Crystal	Space group	Case	Theory	Remark	Result
β-Si<sub>3</sub>N<sub>4</sub>(0001) (6.0 NH<sub>2</sub>/nm², 6.0 NH/nm²)	-	surface N atom (bonded to H and Si, and to Hf of the adsorbate; 0.1 Å above the adsorbate-free surface's top heavy atom; one of 2 alike) beside the adsorbed product of the step N-H* + N-Hf(NEtMe)3* → (N)2Hf(NEtMe)2* + HNEtMe (earlier: Hf(NEtMe)4 binds at N-H and loses NEtMe as HNEtMe), coverage 0.67 per nm²	r2SCAN on r2SCAN+rVV10 geometries	the product may have lower forms	Bader charge of N (ground state) -1.78 e; Bader charge of N (with the core hole, counting its charge) -1.46 e
monoclinic hafnium oxide	P2<sub>1</sub>/c	fluorine–nitrogen complex (F<sub>O</sub>–N<sub>O</sub>), charge 0, on the O site with 3 Hf at 2.04 to 2.14 Å and the O site with 4 Hf at 2.14 to 2.25 Å, atom: N with 4 Hf at 2.11 to 2.19 Å, 1 F at 2.54 Å and 3 O at 2.63 to 2.72 Å, part of the defect	DFT-r2SCAN	-	Bader charge of N (ground state) -1.70 e
AlN(10-10), with one NH2 on each top Al and one H on each top N	-	surface N atom (bonded to 2 H and Al; accepting 2 H bonds from N, donating an H bond to N; level with the surface's top heavy atom; one of 6 alike)	r2SCAN on r2SCAN+rVV10 geometries	-	Bader charge of N (ground state) -1.61 e; Bader charge of N (with the core hole, counting its charge) -1.40 e
wurtzite GaN	P63mc	Al on Ga's site next to O on N's site, charge +1, atom: N with 1 Al at 1.87 Å and 3 Ga at 1.96 to 1.97 Å, 1.9 Å from the defect	DFT-r2SCAN	-	Bader charge of N (ground state) -1.82 e; change in the Bader charge of N (from the perfect crystal) -0.21 e
α-cristobalite SiO<sub>2</sub>(101) surface with 4.9 single silanol groups per nm²	-	N atom (in C4H12NSi; bonded to 2 C and Si; accepting an H bond from O) of the adsorbed product of the step O-H* + SiMe2(NMe2)2 → O-SiMe2(NMe2)* + HNMe2, coverage 0.61 per nm²	r2SCAN on r2SCAN+rVV10 geometries	the product may have lower forms	Bader charge of N (ground state) -1.51 e; Bader charge of N (with the core hole, counting its charge) -1.31 e; adsorbate's gain of Bader electrons with the core hole (which overstates the charge transfer) 0.13